Simulation summary

[r²SCAN+rVV10//rev-vdW-DF2] the reaction HCHO* → HCO* + H* on Ru(0001) precovered with 2.0 CH2CHCHCH2 per nm², 1.02 nm² cell (remark: the same calculation in rev-vdW-DF2 missed its lab check on clean surfaces' barriers; an adsorbed state may be short-lived): reverse Ea relative to isolated adsorbed products = 0.48 eV